Calculated properties

Compound  Symmetry  System  experiment  Theory  Result
Cd5CaAs4  No. 164  -  -  LDA (VWN)  density of states within about 0.2 eV of the Fermi level 0.180 states/eV per atom
ZnSe  Fm-3m  +1% biaxial strain in the (001) plane  -  WC  density of states within about 0.2 eV of the Fermi level 0.369 states/eV per atom; mean Fermi velocity 4.728 10⁵ m/s
Au  -  +0.75% strain applied along the [111] axis  unstrained Au (Fm-3m): plasma energy 9 eV, plasma energy 8.6 eV (Drude fit to optical data), plasma energy 9.1 eV (Drude model parameter)  DFT (LDA)  density of states within about 0.2 eV of the Fermi level 0.292 states/eV per atom; mean Fermi velocity 13.18 10⁵ m/s; Drude plasma energy (mean over directions) 8.804 eV; Drude plasma energy (in the basal plane) 8.824 eV; Drude plasma energy (along c) 8.764 eV; resistivity times mean free path, ρλ (mean over directions) 8.510 10⁻¹⁶ Ω m²
Rh2VMg  No. 123  -  -  optB86b-vdW  density of states within about 0.2 eV of the Fermi level 1.008 states/eV per atom; mean Fermi velocity 3.272 10⁵ m/s
Sn4Ni  No. 139  under biaxial strain of +2.4% in the (001) plane, other dimensions fixed  -  DFT (r2SCAN)  density of states within about 0.2 eV of the Fermi level 0.493 states/eV per atom; energy relative to the unstrained cell 13.42 meV/atom; mean in-plane stress, positive in tension 3.487 GPa
IrGe  No. 198  in the CoGe lattice  -  rMGGAC  density of states within about 0.2 eV of the Fermi level 0.090 states/eV per atom
TaGe2  No. 139  in the MoGe2 lattice  -  BEEF-vdW  density of states within about 0.2 eV of the Fermi level 0.267 states/eV per atom; mean Fermi velocity 8.022 10⁵ m/s
Ru2Ti  No. 63  -  -  DFT (PBEsol)  density of states within about 0.2 eV of the Fermi level 1.155 states/eV per atom; resistivity times mean free path, ρλ (mean over directions) 8.996 10⁻¹⁶ Ω m²